B5Gd2Pt12 (Cm) by r2SCAN => volume 14.7 A^3/atom